RbCrF₆ [R3̄], start: HSE06 | spin-polarised G0W0@HSE06 | margin from the conduction edge up to the lowest empty d level by G0W0 from HSE06 0.00 eV